DFT results

crystal  case  functional  remark  lower limit of the common logarithm of the Ru(0001)-to-SiO₂ uptake-rate ratio at 250 °C  lower limit of the common logarithm of the Ru(0001)-to-SiO₂ uptake-rate ratio at 350 °C  maximum log10 ratio of uptake rates, Ru(0001) over SiO₂, at 250 °C (upper bound)  maximum log10 ratio of uptake rates, Ru(0001) over SiO₂, at 350 °C (upper bound)
bare Ru(0001) versus amorphous SiO2 with 4.1 OH per nm²  initial uptake of tricarbonyl(trimethylenemethane)ruthenium after the inhibitor aniline (100 Pa; a layer with a one-molecule gap in each cell wherever it stays), precursor at 10 Pa  transition-state theory on optB88-vdW//r2SCAN+rVV10 (no better than guessing on published processes)  r2SCAN+rVV10 missed its lab check on sticking probabilities; first steps on ideal surfaces, not a film's selectivity; one patch of a glass that a learned potential made; the limits are for a further step that takes 1 s or no time; the reference surface relaxed to a lower form; the slab has a lower form; this approach missed its lab check on selectivity; uptake on Ru(0001) may be too high  4.7  4.8  6.9  8.7